NbMnCoAl [F-43m]; SevenNet-0 (machine-learned potential); lowest zone-center optical phonon frequency (negative if imaginary): 152.3 cm-1
Rb3K3Cu2O2 [P-4m2]; PBE+U (remark: doubtful: the gap is so narrow that the bands may be inverted); CBM effective mass: 0.33 m0